Task: estimate the GW (G₀W₀@PBEsol) result for gamma-CuI (-0.75% (111) biaxial strain).
Answer: calculated direct gap E$_g$,dir 2.156 eV
Experiment gives unstrained CuI (F-43m) a band gap of 3.0 eV.